Calculated properties

compound, symmetry, system, theory, result
Ga₂BN₃, No. 44, "(100)-oriented surface, film 7.4 angstroms in thickness", r²SCAN+rVV10, ionization potential 5.57 eV
AgGaP₂S₆, No. 5, "two-dimensional (2D) nanosheet, 2-layer slab", HSE06+D3, calculated smallest direct gap 2.610 eV
CuBiS₂, No. 166, "(112̄0)-oriented surface, film 8.3 angstroms in thickness", r²SCAN+D4, ionization potential 5.18 eV
AgZn2AlO4, I-42m, "N substituting for O, 1 in 20", DD-RSH-CAM, calculated widest gap near the Fermi level 3.397 eV; calculated gap between filled and empty levels 3.397 eV; net spin moment of the cell 1 μB; largest spin moment on one atom 0.535 μB
Co₂NiAgAl₄, No. 65, "(100)-oriented surface, film 12.1 angstroms in thickness", PBEsol, surface energy 1.98 J/m²
δ′-NbN, P63/mmc, "Re substituting for Nb, 1 in 18", HSE06, substitution energy 3.84 eV
Al4As3Sb, Cm, -, PET-OMAD-S+D3(BJ) (machine-learned potential), formation energy -0.25 eV per atom
CaPd3Si2, Imm2, "Hf substituting for Ca (site 2 of 2), 1 in 6", PBEsol, lattice constant a 7.167 Å; lattice constant b 9.694 Å; lattice constant c 5.603 Å; mean distance from the doped site to its 20 nearest neighbours 3.298 Å; change in volume per atom -1.407 %